r2SCAN meta-GGA predicts that NiSi2 (fluorite, C1), Σ11 (113)[1-10] symmetric tilt GB, B on Si site (substitutional at the most open Si site, one solute per 0.72 nm²) (remark: not checked against measurements; the solute relaxes over 1 Å off that site) has a segregation energy from a substitutional site in bulk NiSi2 (negative if bound) of -1.05 eV.